Calculated properties

Compound  Symmetry  System  Functional  Remark  Substitution energy [eV]
Ti2NbCo6Al3  Pmm2  Mg substituting for Ti (next to 4 Al and 8 Co), 1 in 8  r2SCAN+rVV10+SOC  doubtful: it includes the strain energy of another functional's geometry  0.9
ordered ScSe0.2S0.8  R-3m, rhombohedral  Br replacing Se (Br_Se), 1/4 substitution  BEEF-vdW  doubtful: it includes the strain energy of another functional's geometry  1.0
O8Ti2VW  Cmmm, orthorhombic  P replacing O (P_O) (next to 2 Ti and 1 V), 1/16 substitution  vdW-DF-cx  not the ground state; doubtful: it includes the strain energy of another functional's geometry  6.9
Cd4Se3Te3Zn2  P3m1, trigonal  Bi replacing Cd (Bi_Cd) (site 3 of 4), 1/12 substitution  PET-MAD-S 1.6 (machine-learned potential)  -  1.7
rutile GeO2  P42/mnm  Be substituting for Ge, 1 in 16  HSE06  doubtful: it includes the strain energy of another functional's geometry  4.8
Ba2Ga6IrRu  Fm-3m, cubic  Sn replacing Ga (Sn_Ga), 1/24 substitution  PBEsol  doubtful  0.2
delafossite CoO2Pd  R-3m, rhombohedral  B replacing Co (B_Co), 1/7 substitution  rMS-RPBEl  doubtful: it includes the strain energy of another functional's geometry  -0.4
L10 VIr  P4/mmm  Zn substituting for Ir, 1 in 16  SevenNet-l3i5 (machine-learned potential)  -  1.1